Calculated properties

[r2SCAN] Sn4CuAuNi2 (P-3m1, #164), substitutional Bi on the Sn site (Bi_Sn) (next to 3 Cu and 3 Ni), 1 out of 16: mean density of states in a window of roughly ±0.4 eV centred on EF = 0.422 states/eV per atom
[r2SCAN] ZnAgZr6 (Pm-3, #200): mean density of states in a window of roughly ±0.4 eV centred on EF = 0.993 states/eV per atom
[r2SCAN] AuFe2Hf5 (I4/mcm, #140): mean density of states in a window of roughly ±0.4 eV centred on EF = 0.794 states/eV per atom
[optB86b-vdW] NbZrN (P4/nmm, #129): calculated bandgap = 0.00 eV